Computed values

When CdS4SeZn4 (space group I-4, No. 82) is calculated with HSE06 hybrid DFT, the E_mix (ref. Cd5S4Se and Zn5S4Se, both I-4) is 4.972 meV per atom.